First-principles data

Task: estimate the DFT (r2SCAN) result for Ir on Ti's site in tetragonal PbTiO3 (P4mm) (remark: the spin is unsure).
Answer: Ir local moment for q = 0 (PAW sphere) 0.58 Bohr magnetons

Q: What does DFT (r2SCAN) give for Ir_B in c-BN (remark: the spin is unsure)?
A: The Ir local moment for q = 0 (PAW sphere) is 1.03 Bohr magnetons, the Ir local moment for q = -1 (PAW sphere) is 1.54 Bohr magnetons and the Ir local moment for q = -2 (PAW sphere) is 1.02 Bohr magnetons.